Simulation summary

formula, symmetry, functional, result
Gd5Ir2, C2/c, DFT (r2SCAN), largest spin moment within a sphere 7.19 μB; best other order less best altermagnet -18 meV per magnetic atom
Sr2MnPd4As3, P-4m2, DFT (r2SCAN), quadrupole coupling size (Mn) 20.6 MHz; highest NQR line (Mn) 6.18 MHz
C17H18O2, P21, r2SCAN+rVV10, "electrons per atom (filled shells, C 2p) 2.8; band centre from the valence band top (filled shells, C 2p) -4.47 eV; electrons per atom (filled shells, H 1s) 0.7; band centre from the valence band top (filled shells, H 1s) -4.97 eV; electrons per atom (filled shells, O 2p) 4.6; band centre from the valence band top (filled shells, O 2p) -3.24 eV"
ZnVF6, P-1, r2SCAN+U, elastic constant (C45) 0.6 GPa; elastic constant (C46) 3.3 GPa; elastic constant (C56) -8.1 GPa
Mg2Cu3Al, P63/mmc, DFT (r2SCAN), shear modulus 61.2 GPa; Young's modulus 152 GPa; Poisson ratio 0.24; density 5.05 g/cm³; hydrostatic bulk modulus 98.9 GPa; universal anisotropy index 0.07
Cs3AgSe, P21/m, r2SCAN+rVV10, hole mass (at 18° from the normal to the ab plane) 0.85 m_e; hole mass (along b) 0.99 m_e; hole mass (at 18° from a) 3.1 m_e
Eu2GeOsO8, C2, DFT (r2SCAN), volume 13 Å³ per atom
CaMnF4, C2/c, r2SCAN+U, log moment slope with log volume 0.00; hydrostatic bulk modulus 69.9 GPa